Crystal & Space group & System & Theory & Remark & Result \\
\hline
Na$_2$CsH$_3$ & Immm, orthorhombic & - & GGA-PBEsol & - & calculated largest E$_g$ near the Fermi energy 2.703 eV; calculated HOMO-LUMO gap 2.703 eV \\
W$_6$Ta$_5$Ti(001) slab & Immm, orthorhombic & 20.3 Å thick film & TM & - & N(E) within ~0.2 eV of E$_F$ 0.975 states/eV per atom \\
Au$_3$Ba$_2$ & Cmcm, orthorhombic & - & r²SCAN & - & N(E) within ~0.4 eV of E$_F$ 0.478 states/eV per atom \\
Sc3Ru3Ge2Si & P-62m & (10-10) surface, 17.9 Å film & r²SCAN & - & N(E) within ~0.2 eV of E$_F$ 0.370 states/eV per atom \\
TiZrHf$_2$Se$_8$ & C2/m, monoclinic & substitutional vanadium on the Hf site, 1 of 8 replaced & r2SCAN+rVV10 & doubtful: the moment doesn't fit the electron count, so bands are partly filled on this k-mesh & calculated HOMO-LUMO gap 0.000 eV \\
Co$_3$Fe$_4$ & R$\bar{3}$m, rhombohedral & - & GGA-PBEsol & - & elastic constant C$_{13}$ 117.6 GPa; elastic constant C$_{33}$ 423.9 GPa; elastic constant C$_{44}$ 94.45 GPa; largest atomic spin magnetic moment 2.719 μB; Voigt-Reuss-Hill Poisson ratio ν$_{VRH}$ 0.288; longitudinal acoustic velocity (polycrystalline average) 6.514 km/s \\
ordered In$_{0.6}$Al$_{0.4}$As & C2/m, monoclinic & - & r²SCAN & - & cell parameter a 13.02 angstrom; unit-cell parameter b 3.881 angstrom; lattice constant c 9.655 angstrom; crystallographic density D$_x$ 6.090 g/cm3; avg. NN distance r$_{NN}$ 2.692 angstrom; conventional-cell β 120.2 ° \\
AgCuIn4 & Fmmm & neutral In vacancy (site 2 of 2), 24-atom cell, from the pure elements & r²SCAN & - & defect formation enthalpy ΔH$_f$ 0.78 eV \\
PtY$_2$Te(11$\bar{2}$0) slab & R3m, rhombohedral & 12.4 Å thick film & LDA & doubtful: it includes the strain energy of another functional's geometry & E$_{surf}$ 1.15 J m⁻² \\
ordered In$_{0.5}$Ga$_{0.5}$Se & C2/m, monoclinic & 2D form, N = 2 layers & PBEsol+D3 & - & E$_{vac}$ − E$_{CBM}$ 4.19 eV \\
AuBiTe & P213 & (001) surface, 3.4 Å film & HSE & - & ionization energy 5.08 eV \\
InPt$_2$Np$_2$(100) slab & P4/mbm, tetragonal & 3.8 Å thick film & r2SCAN+SOC & - & N(E) within ~0.2 eV of E$_F$ 0.814 states/eV per atom; largest atomic spin magnetic moment 3.899 μB; largest single-atom μ$_{orb}$ (magnitude) 1.410 μB \\
VTa$_5$CN$_5$ & P3m1, trigonal & substitutional W on the vanadium site, 1 of 4 replaced & HISS & - & N(E) within ~0.4 eV of E$_F$ 0.167 states/eV per atom \\
Zn$_7$V & Fm$\bar{3}$m, cubic & substitutional Mo on the vanadium site, 1 of 4 replaced & r2SCAN+rVV10 & - & ΔE$_{sub}$ -0.06 eV \\
Ag$_5$K$_3$F$_8$ & Amm2, orthorhombic & - & r²SCAN & doubtful & hole effective mass (harmonic mean over directions) 2.553 m_e \\
orthorhombic LaTiO3 & Pnma & Se substituting for O (4-fold site), 1 in 24 & r2SCAN+D3(BJ)-ATM & - & N(E) within ~0.4 eV of E$_F$ 0.475 states/eV per atom \\